DFT results

- LaY (11-20) surface (R3m), slab thickness = 3.7 Å: r2SCAN specific surface energy 1.0 J m⁻²
- Sn4As3 (R-3m), (10-11) surface, 3.6 Å film: LDA electron work function 4.6 eV
- Zn4S3Se (Amm2), V_Zn^{0} (next to 2 S and 2 Se), 48-site supercell: r2SCAN mean radial shift ⟨Δr⟩ of the defect's first neighbours (negative if inward) -0.129 angstrom, maximum host-atom displacement Δr_max 0.220 angstrom
- PbZnSSe (P6_3mc): PBE calculated smallest valence-to-conduction band gap at the same k-point 1.178 eV
- Fe3Ni2 (0001) surface (R-3m), slab thickness = 4.1 Å: LDA density of states within about 0.2 eV of the Fermi energy 1.220 states/eV per atom, near-E_F spin polarization -71.47 %, maximum spin magnetic moment on a single atom 2.744 Bohr magnetons
- Lu (P63/mmc), (11-20) surface, 6.9 Å film: r2SCAN mean nearest-neighbour distance 3.316 angstrom, film thickness measured between the outermost atomic centers 5.166 angstrom, shortest interatomic distance 3.278 angstrom
- zincblende tin monocarbide (110) surface (F-43m), H-terminated 9.0 Å slab: PBEsol electron affinity 2.7 eV
- gallium monophosphide (GaP), (110) thin film, thickness ~10 Å, Sb replacing the outermost P atoms: PBE+D4 (remark: doubtful) density of states within about 0.2 eV of the Fermi energy 0.055 states/eV per atom
- ZrTa4C5 (R-3m): PBEsol density of states within about 0.4 eV of the Fermi energy 0.292 states/eV per atom
- YB2C2 (P4/mbm), La_Y, 1 out of 8: r2SCAN substitutional energy 0.4 eV
- Bi3Sb3Se4Te5 (Cm), 2D slab, 2 layers thick: r²SCAN+D3(BJ)-ATM (remark: doubtful) electron affinity 4.4 eV
- Fe2Co (Fmmm): EAM (force field) mean atomic volume 11 A^3/atom
- MnV (Pm-3m), (110) surface, 6.0 Å film: PBE (remark: doubtful) electron work function 4.8 eV
- KInTe2 (101) surface (I4/mcm), slab thickness = 11.4 Å: HSE06@PBE electron affinity 3.3 eV
- Ge4Si (100) surface (C2/m), H-terminated 11.5 Å slab: HSE06@PBE calculated E_g 1.6 eV [experimental value: bulk Ge0.8Si0.2 (alloy, Fd-3m): band gap = 0.86 eV (single crystal)]
- Pb5SeTe4 (110) surface (I4/mmm), slab thickness = 6.4 Å: PBEsol electron affinity 3.5 eV